Simulation summary

formula; space group; method; result
Lu2TeS; R3m; PBEsol; "second-order elastic constant C44 76.24 GPa; VRH Poisson's ratio 0.249; longitudinal sound speed in the polycrystalline material 4.113 km/s; polycrystalline transverse sound velocity 2.378 km/s; ΘD (elastic) 279.9 K"
W5NbAl2; P-4m2; PET-OMAD-S (machine-learned potential); "second-order elastic constant C44 93.98 GPa; VRH Poisson's ratio 0.283; longitudinal sound speed in the polycrystalline material 5.178 km/s; polycrystalline transverse sound velocity 2.848 km/s; ΘD (elastic) 379.2 K"
Al5As2P3; R3m; PET-OMat-S (machine-learned potential); "second-order elastic constant C44 38.52 GPa; VRH Poisson's ratio 0.258; HV (empirical estimate) 6.597 GPa; longitudinal sound speed in the polycrystalline material 6.836 km/s; polycrystalline transverse sound velocity 3.907 km/s; ΘD (elastic) 461.9 K"
SnGeBi2S5; R3m; r²SCAN+rVV10; "second-order elastic constant C44 15.80 GPa; VRH Poisson's ratio 0.299"
In5AlSb6; R3; SevenNet-0 (machine-learned potential); "second-order elastic constant C44 11.17 GPa; VRH Poisson's ratio 0.354; HV (empirical estimate) 1.878 GPa; longitudinal sound speed in the polycrystalline material 3.255 km/s; polycrystalline transverse sound velocity 1.548 km/s; ΘD (elastic) 157.8 K"
Nb3Co4Zn; R-3m; MACE-MPA-0 (machine-learned potential); "second-order elastic constant C44 8.14 GPa; VRH Poisson's ratio 0.441; longitudinal sound speed in the polycrystalline material 4.999 km/s; polycrystalline transverse sound velocity 1.625 km/s; ΘD (elastic) 228.7 K"
CsInH4; F-43m; LDA; "second-order elastic constant C44 4.03 GPa; VRH Poisson's ratio 0.251; longitudinal sound speed in the polycrystalline material 2.408 km/s; polycrystalline transverse sound velocity 1.388 km/s; ΘD (elastic) 170.8 K"
Ti2PtPdGa2; P-6m2; PET-OMAD-S (machine-learned potential); "second-order elastic constant C44 28.96 GPa; VRH Poisson's ratio 0.357; longitudinal sound speed in the polycrystalline material 4.716 km/s; polycrystalline transverse sound velocity 2.222 km/s; ΘD (elastic) 302.9 K"